First-principles data

Task: estimate the DFT-LDA result for Ge1 Si1 W1 (No. 8) (+3% uniaxial strain along [010], other dimensions held).
Answer: energy relative to the unstrained cell 16.56 meV/atom and uniaxial stress, positive in tension 12.48 GPa

Q: What does PBE0@PBE give for Na2PtH4 (I4/mmm) (+3% biaxial strain in the (100) plane)?
A: The computed band gap is 3.9 eV.

Task: estimate the optB88-vdW result for Si6 Ta2 V1 (No. 21).
Answer: density of states within about 0.2 eV of the Fermi level 0.396 states/eV per atom

Task: estimate the SCAN result for Ga2 Mo1 Sc1 (No. 25) (+1% biaxial strain in the (001) plane).
Answer: volume 17 Å³ per atom

Q: What does mBJ give for Mg3ZnO4 (P-6m2)?
A: The computed band gap is 4.3 eV.

Q: What does DFT (PBEsol) give for Al4 Ni3 Pt1 (No. 123) (-4.5% uniaxial strain along [110])?
A: The lattice constant a is 2.808 Å, the lattice constant c is 12.41 Å, the density is 8.133 g/cm³, the mean distance to the nearest neighbour is 2.473 Å, the shortest distance from Al to its first shell of neighbours is 2.447 Å and the longest distance from Al to its first shell of neighbours is 2.955 Å.

Task: estimate the GFN1-xTB (tight binding) result for ordered Mo₀.₇₅W₀.₂₅Se₂ (No. 44) (+1.2% biaxial strain in the (010) plane).
Answer: electron effective mass 1.02 electron masses

Task: estimate the DFT-LDA result for La1 Na1 O6 Ta2 (No. 123).
Answer: computed band gap 0.0 eV